Calculated properties

Formula & Symmetry & Case & Method & Remark & Result \\
\hline
titanium nitride & Fm-3m, no. 225 & Li at the Ti position (Li$_{Ti}$), rich limits set by the pure elements or spontaneous vacancies, ignoring other compounds & r²SCAN & not checked against measurements & heat of solution of bulk lithium at the Ti-rich limit 0.33 eV; heat of solution of bulk lithium at the N-rich limit -1.89 eV \\
nickel monoaluminide & Pm-3m, no. 221 & Na at the Al position (Na$_{Al}$), rich limits set by the pure elements or spontaneous vacancies, ignoring other compounds & RPBE on r2SCAN geometries & not checked against measurements & heat of solution of bulk sodium at the Ni-rich limit 1.63 eV; heat of solution of bulk sodium at the Al-rich limit 2.67 eV \\